Calculated properties

[r2SCAN+rVV10] Ru(0001) slab with an ordered (2×2) overlayer of O adatoms in threefold hcp positions (¼ monolayer), surface O atom (bonded to Ru, and to Si of the adsorbate; 0.9 Å above the adsorbate-free surface's top heavy atom) beside the adsorbed product of the step Si2Cl6 → SiCl3* + SiCl3* (SiCl3 = trichlorosilyl), adsorbed at an areal density of 0.99/nm² (remark: the product may have lower forms): bond length O-Ru = 2.06 Å, bond length O-Si (to the adsorbate) = 1.56 Å